Simulation summary

With r2SCAN, we obtain for Hf6MoPt (space group I4/mmm) a N(E_F) with SOC of 1.05 per eV per atom. With r2SCAN, we obtain for Ba3Sr2Au3 (space group #8) a N(E_F) with SOC of 0.73 per eV per atom. Calculations on UCoSi2 (space group #63) with r2SCAN yield a N(E_F) with SOC of 0.71 per eV per atom. With r2SCAN+rVV10, we obtain for La3SbAs (space group #62) a N(E_F) with SOC of 0.42 per eV per atom. With r2SCAN, we obtain for HfZr2Pd2Cu2As4 (space group #6) a N(E_F) with SOC of 0.38 per eV per atom. With r2SCAN, we obtain for TaVW4Mo2 (space group P-4m2) a N(E_F) with SOC of 0.42 per eV per atom. With r2SCAN, we obtain for Mg2AlSn (space group #139) a N(E_F) with SOC of 0.36 per eV per atom. With r2SCAN+rVV10, we obtain for KAcCu2Sb2 (space group #164) a N(E_F) with SOC of 0.16 per eV per atom.